{"formula": "O5V2", "sg": "Cmcm, orthorhombic", "xc": "r2SCAN+rVV10", "3d-projected electron count per V site in the occupied bands": 2.9, "DOS-weighted average of E − E_VBM over occupied V 3d states [eV]": -2.86, "2p-projected electron count per O site in the occupied bands": 4.7, "DOS-weighted average of E − E_VBM over occupied O 2p states [eV]": -1.98}
{"formula": "Ca2O5Tl2", "sg": "Cmc2_1, orthorhombic", "xc": "r2SCAN", "average QTAIM atomic volume of Tl [Å3]": 16.0, "average QTAIM atomic volume of Ca [Å3]": 11.9, "average QTAIM atomic volume of O [Å3]": 14.3}
{"formula": "Sr2MgCu2", "sg": "P4/mbm", "xc": "r2SCAN", "principal component of the electric field gradient at the strontium site [×10²¹ V/m²]": -2.29, "EFG asymmetry parameter η at the Sr site": 0.97, "magnitude of CQ(Sr) [MHz]": 16.9, "maximum strontium nuclear quadrupole resonance (NQR) frequency [MHz]": 2.59, "principal component of the electric field gradient at the magnesium site [×10²¹ V/m²]": 0.54, "EFG asymmetry parameter η at the Mg site": 0.00}
{"formula": "AuIn2Pd2", "sg": "P4/mbm, tetragonal", "xc": "r2SCAN", "resistivity–mean free path product along the worst axis [×10⁻¹⁶ Ω m²]": 14.4}
{"formula": "AgBaZn2", "sg": "R3m, rhombohedral", "xc": "r2SCAN", "wavelength at the reflectance minimum [nm]": 420, "reflectivity at the dip [%]": 28}
{"formula": "CoNi2Y", "sg": "R-3m, rhombohedral", "xc": "r2SCAN", "magnetization M [μ_B/atom]": 0.5}
{"formula": "Ag2RhZr", "sg": "I4/mmm, tetragonal", "xc": "r2SCAN", "ε2 at 0.5 eV excluding the intraband (Drude) term": 4.2, "ε2 at 0.75 eV excluding the intraband (Drude) term": 9.9, "ε2 at 1 eV excluding the intraband (Drude) term": 11, "ε2 at 1.25 eV excluding the intraband (Drude) term": 15, "ε2 at 1.5 eV excluding the intraband (Drude) term": 17, "ε2 at 2 eV excluding the intraband (Drude) term": 22}
{"formula": "Ga2MnZr6", "sg": "P-62m, hexagonal", "xc": "r2SCAN", "Drude plasma frequency [eV]": 2.80, "√⟨v_F²⟩ [×10⁵ m/s]": 2.40, "λ × ρ0 [×10⁻¹⁶ Ω m²]": 17.5, "lowest plasma frequency ωp [eV]": 1.59, "Drude plasma energy (maximum over directions) [eV]": 4.30, "ρλ along the most favorable axis [×10⁻¹⁶ Ω m²]": 8.36}
{"formula": "Ce2CoS5Ti", "sg": "Cmc2_1, orthorhombic", "xc": "r2SCAN", "magnetization M [μ_B/atom]": 0.2}
{"formula": "Ag3ClCrO4", "sg": "P4/nmm, tetragonal", "xc": "r2SCAN", "average QTAIM atomic volume of Ag [Å3]": 18.3, "average QTAIM atomic volume of Cr [Å3]": 7.3, "average QTAIM atomic volume of Cl [Å3]": 22.1, "average QTAIM atomic volume of O [Å3]": 14.5}
{"formula": "SbSnTe2Y4", "sg": "P2/m, monoclinic", "xc": "r2SCAN+rVV10", "Drude plasma frequency [eV]": 3.58, "√⟨v_F²⟩ [×10⁵ m/s]": 7.68, "λ × ρ0 [×10⁻¹⁶ Ω m²]": 29.8, "lowest plasma frequency ωp [eV]": 3.51, "Drude plasma energy (maximum over directions) [eV]": 3.64, "ρλ along the most favorable axis [×10⁻¹⁶ Ω m²]": 29.2}
{"formula": "LuO3V perovskite", "xc": "r2SCAN+U shifted to the HSE06 gap", "refractive index na at 589 nm": 2.32, "RI at 589 nm (along b)": 2.22, "refractive index n in the crystallographic c direction at λ = 589 nm": 2.37}
{"formula": "B4YZr", "sg": "P6/mmm, hexagonal", "xc": "r2SCAN", "ε2 at 0.5 eV excluding the intraband (Drude) term": 18, "ε2 at 0.75 eV excluding the intraband (Drude) term": 9.4, "ε2 at 1 eV excluding the intraband (Drude) term": 2.9, "ε2 at 1.25 eV excluding the intraband (Drude) term": 3.3, "ε2 at 1.5 eV excluding the intraband (Drude) term": 4.9, "ε2 at 2 eV excluding the intraband (Drude) term": 11}
{"formula": "Hf5Ge3B", "sg": "P63/mcm", "xc": "r2SCAN", "reflectivity (450 nm) [%]": 50, "reflectivity (550 nm) [%]": 48, "reflectivity (633 nm) [%]": 44, "reflectivity (650 nm) [%]": 44}
{"formula": "Ba2Bi2In", "sg": "Cmc2_1, orthorhombic", "xc": "r2SCAN+rVV10", "ε2 at 0.5 eV excluding the intraband (Drude) term": 3.8, "ε2 at 0.75 eV excluding the intraband (Drude) term": 6.5, "ε2 at 1 eV excluding the intraband (Drude) term": 8.5, "ε2 at 1.25 eV excluding the intraband (Drude) term": 7.8, "ε2 at 1.5 eV excluding the intraband (Drude) term": 7.9, "ε2 at 2 eV excluding the intraband (Drude) term": 11}
{"formula": "Nb5Ru6Ta", "sg": "Cmmm, orthorhombic", "xc": "r2SCAN", "reflectivity (450 nm) [%]": 60, "reflectivity (550 nm) [%]": 54, "reflectivity (633 nm) [%]": 54, "reflectivity (650 nm) [%]": 54}